Calculated properties

the reaction TaBr4* → TaBr3* + Br* on Al-terminated Al3Ta(110) / rev-vdW-DF2 / Ta-Br distance in the transition state (breaking bond) 3.42 Å / magnitude of the transition state's imaginary frequency (rigid slab) 60 cm-1 / net Bader charge on the adsorbate in the transition state -1.91 e / zero-point correction to the forward barrier -0.01 eV
reaction Ta(HBr)N* → TaN* + HBr* on N-terminated ε-TaN(10-11) / rev-vdW-DF2 (remark: further bonds break past the saddle) / Ta-Br distance in the transition state (breaking bond) 3.81 Å / magnitude of the transition state's imaginary frequency (rigid slab) 37 cm-1 / net Bader charge on the adsorbate in the transition state -0.13 e / zero-point correction to the forward barrier -0.03 eV